trigonal magnesium metaphosphate (No. 162) / r2SCAN+D3(BJ)-ATM / computed band gap 7.14 eV
triclinic CuAuCdGeS3Te (No. 1) / hybrid DFT (HSE06) / computed band gap 1.08 eV
tetragonal Sr3BeN2O (No. 123), with the lattice vectors of Ca3BeN2O / hybrid DFT (HSE06) / computed band gap 1.93 eV
rhombohedral CdIn2SiO6 (No. 146), with the lattice vectors of ZnIn2SiO6 / DFT (r2SCAN) / computed band gap 2.46 eV
triclinic Ba4Si2SeS7 (No. 1) / RS-DDH / computed band gap 4.41 eV
monoclinic Ga4Al2AsP5 (No. 8) / HISS / computed band gap 2.52 eV
wurtzite BeO (P63mc), at 4 GPa / DFT (LDA) / computed band gap 7.76 eV; vs measured: BeO (P63mc) at ambient pressure: band gap = 10.4 eV
InPSSe3 (P1) / hybrid DFT (HSE06) / computed band gap 2.71 eV
1T-stannic selenide (No. 164) / optB88-vdW / computed band gap 0.28 eV; vs measured: band gap = 0.97 eV (CdI2 type, single crystal, 300 K, indirect, forbidden transitions, optical absorption edge)
hexagonal TiPdIn (No. 194) / SCAN+rVV10 / computed band gap 0.00 eV
VMnIn (I4mm) / hybrid DFT (HSE06) / computed band gap 0.00 eV
triclinic KNaCdSiS2Se2 (No. 1) / hybrid DFT (HSE06) / computed band gap 2.40 eV